Formula, Space group, Theory, Result
Ca4SiBi, "C2/c, No. 15", r2SCAN meta-GGA, Fermi-level DOS including spin-orbit effects 0.22 per eV per atom
CdAl4As4Se, R3m, r2SCAN meta-GGA, VB1–VB2 splitting 0.00 eV